Simulation summary

PBEsol on r2SCAN geometries predicts that interstitial Ni in amorphous SiOCN containing 11% H (net charge 0, mean of per-cell minimum-energy sites) (remark: not checked against measurements; the glass is a bond-switching model) has a dissolution energy relative to bulk Ni of 1.32 eV and a solution energy (atomic Ni reference) of -4.14 eV.